{"formula": "amorphous Zr50Pb39Ti11 oxide", "xc": "r2SCAN with HSE06's shift", "remark": "a learned potential made the glass", "calculated Tauc optical gap [eV]": 3.27, "real part of the refractive index at 633 nm": 2.324}
{"formula": "a-Co34Fe55Ta11", "xc": "r2SCAN", "remark": "a learned potential made the glass", "volumetric mass density [g/cm³]": 9.537, "⟨CN⟩": 12.7, "average nearest-neighbor bond length [angstrom]": 2.615, "ΔE_f [eV atom⁻¹]": 0.0714}
{"formula": "melt-quenched amorphous Ge7S80Si13", "xc": "HSE06", "remark": "a learned potential made the glass", "calculated gap without tail states [eV]": 3.24}
{"formula": "a-Ni25P25Ta20W30", "xc": "r2SCAN", "remark": "a learned potential made the glass", "volumetric mass density [g/cm³]": 13.27, "⟨CN⟩": 11.5, "average nearest-neighbor bond length [angstrom]": 2.699, "ΔE_f [eV atom⁻¹]": -0.218}
{"formula": "melt-quenched amorphous H0.5N0.18Si0.17C0.15 (mass density 1.943 g cm⁻³)", "xc": "r2SCAN with HSE06's shift", "remark": "a learned potential made the glass; this method failed a lab check: refractive index", "real part of the refractive index at 633 nm": 1.863}
{"formula": "amorphous Si93La7 oxide", "xc": "r2SCAN+rVV10", "remark": "a learned potential made the glass", "volumetric mass density [g/cm³]": 2.483, "elastic modulus [GPa]": 65.5, "average cation coordination number": 4.10, "average nearest-neighbor bond length [angstrom]": 1.695, "ΔE_f [eV atom⁻¹]": -3.02}
{"formula": "amorphous H45C20B19N16 at 1.889 g/cm³", "xc": "r2SCAN", "remark": "a learned potential made the glass", "total dielectric constant (electronic + ionic)": 5.32}
{"formula": "melt-quenched amorphous As24Ge11.5Se51.5Si13", "xc": "HSE06", "remark": "a learned potential made the glass", "calculated gap without tail states [eV]": 2.33}
{"formula": "amorphous W61Ir24Ti10Zr5", "xc": "r2SCAN", "remark": "a learned potential made the glass", "volumetric mass density [g/cm³]": 16.98, "⟨CN⟩": 12.5, "average nearest-neighbor bond length [angstrom]": 2.867, "ΔE_f [eV atom⁻¹]": 0.0527}
{"formula": "amorphous Zr60Ti40 oxide", "xc": "r2SCAN with HSE06's shift", "remark": "a learned potential made the glass", "calculated Tauc optical gap [eV]": 4.22, "real part of the refractive index at 633 nm": 2.274}
{"formula": "melt-quenched amorphous As12Ge5S38Te45", "xc": "r2SCAN+rVV10", "remark": "a learned potential made the glass", "volumetric mass density [g/cm³]": 4.400, "elastic modulus [GPa]": 17.5, "⟨CN⟩": 2.31, "average nearest-neighbor bond length [angstrom]": 2.493, "ΔE_f [eV atom⁻¹]": 0.0164}
{"formula": "melt-quenched amorphous Ga9Ge36Se55", "xc": "r2SCAN+rVV10", "remark": "a learned potential made the glass", "volumetric mass density [g/cm³]": 4.690, "elastic modulus [GPa]": 27.3, "⟨CN⟩": 2.99, "average nearest-neighbor bond length [angstrom]": 2.478, "ΔE_f [eV atom⁻¹]": -0.249}
{"formula": "melt-quenched amorphous Si0.4B0.36Al0.24OxNy (N/(N+O) = 0.5)", "xc": "r2SCAN", "remark": "a learned potential made the glass", "total dielectric constant (electronic + ionic)": 6.18}
{"formula": "amorphous Ge14Sb5S50Te31", "xc": "r2SCAN with HSE06's shift", "remark": "a learned potential made the glass; this method failed a lab check: Tauc gap, between like materials", "calculated Tauc optical gap [eV]": 1.15}
{"formula": "melt-quenched amorphous Ge47Sb23Se30", "xc": "r2SCAN+rVV10", "remark": "a learned potential made the glass", "volumetric mass density [g/cm³]": 5.271, "elastic modulus [GPa]": 40.2, "⟨CN⟩": 3.22, "average nearest-neighbor bond length [angstrom]": 2.572, "ΔE_f [eV atom⁻¹]": 0.00260}
{"formula": "melt-quenched amorphous H0.5B0.18N0.18Si0.14 (mass density 1.969 g cm⁻³)", "xc": "r2SCAN with HSE06's shift", "remark": "a learned potential made the glass; this method failed a lab check: refractive index", "real part of the refractive index at 633 nm": 2.082}
{"formula": "amorphous Sb11Si6Te65S18", "xc": "r2SCAN+rVV10", "remark": "a learned potential made the glass", "volumetric mass density [g/cm³]": 5.054, "elastic modulus [GPa]": 17.8, "⟨CN⟩": 2.38, "average nearest-neighbor bond length [angstrom]": 2.672, "ΔE_f [eV atom⁻¹]": -0.0606}
{"formula": "melt-quenched amorphous Ge23Se60Si17", "xc": "r2SCAN with HSE06's shift", "remark": "a learned potential made the glass; this method failed a lab check: Tauc gap, between like materials", "calculated Tauc optical gap [eV]": 1.63}
{"formula": "melt-quenched amorphous Si0.51Ca0.49OxNy (N/(N+O) = 0.26)", "xc": "r2SCAN", "remark": "a learned potential made the glass", "total dielectric constant (electronic + ionic)": 10.4}
{"formula": "melt-quenched amorphous Si0.79Zr0.12Al0.09OxNy (N/(N+O) = 0.48)", "xc": "r2SCAN", "remark": "a learned potential made the glass", "total dielectric constant (electronic + ionic)": 8.42}
{"formula": "melt-quenched amorphous Sb43Se57", "xc": "r2SCAN with HSE06's shift", "remark": "a learned potential made the glass", "real part of the refractive index at 1550 nm": 3.543}
{"formula": "amorphous Si83Al17 oxynitride with 5% N", "xc": "r2SCAN", "remark": "a learned potential made the glass", "total dielectric constant (electronic + ionic)": 4.99}
{"formula": "melt-quenched amorphous Si0.71Al0.29O1.855", "xc": "HSE06", "remark": "a learned potential made the glass", "calculated energy gap including band tails [eV]": 5.94}
{"formula": "melt-quenched amorphous Si0.38Y0.37B0.25O1.69", "xc": "r2SCAN with HSE06's shift", "remark": "a learned potential made the glass", "calculated Tauc optical gap [eV]": 6.60, "real part of the refractive index at 633 nm": 1.694}